DFT results

DFT (r2SCAN) gives Zn<sub>4</sub>SSe<sub>2</sub>Te (I-42m) (uniaxial strain ε = -1% along [001]) a strain energy of 0.362 meV atom⁻¹ and a uniaxial stress σ (positive in tension) of -0.495 GPa.